DFT results

At the DFT (PBE) level, Ruddlesden–Popper Li2SrTa2O7 (space group I4/mmm) (ε = +3% along [001], all other strain components zero) shows a harmonic average of the effective mass of holes over crystal directions of 1.711 m0, an energy difference ΔE with respect to the unstrained lattice of 3.012 meV/atom and a stress along the uniaxial loading direction (positive for tension) of 3.060 GPa. At the DFT (PBEsol) level, Mn3FeNi4 (space group P4/mmm) (-2% biaxial strain parallel to (001)) shows a cell parameter a of 2.644 angstrom, a c-axis length of 13.16 angstrom, a D_calc of 8.225 g/cm³, an avg. NN distance rNN of 2.486 angstrom, a shortest bond length from Ni to its first coordination sphere of 2.472 angstrom and a longest Ni–neighbour distance in the first coordination sphere of 2.644 angstrom. According to DFT-LDA, AgLiTaNbO6 (space group R3) has a formation enthalpy of -2.61 eV atom⁻¹. According to HSE06@PBE, ordered AlIn0.5Ga0.5O3 (space group P-6m2) has a calculated direct band gap of 3.652 eV. At the r2SCAN meta-GGA level, ordered Ti0.5Zr0.5O2 (space group R-3m) (at a pressure of 20 GPa) (remark: doubtful) shows a CBM effective mass of 1.71 m0. At the DFT-LDA level, CuAu-type CuInSe2 shows a calculated energy gap of 0.00 eV. Experimentally, CuInSe2 (chalcopyrite, I-42d) has a band gap of 1.0 eV (direct). According to PET-OMat-S (machine-learned potential), Al2InN3 (space group P-3m1) (biaxially strained by +2% in the (0001) plane, cell otherwise fixed) has an energy difference ΔE with respect to the unstrained lattice of 13.61 meV/atom and a mean in-plane stress (negative in compression) of 10.53 GPa. At the DFT (PBE) level, B2 MgAg (space group Pm-3m) shows a D_calc of 5.923 g/cm³, an avg. NN distance rNN of 2.887 angstrom, a cell parameter a of 3.334 angstrom and a mean bond length between the Ag site and its 8 nearest neighbours of 2.887 angstrom. In the lab, it shows a density of 6.089 g/cm³ (beta', single crystal, 150 K) and a = 3.287 Å (CsCl type (B2)).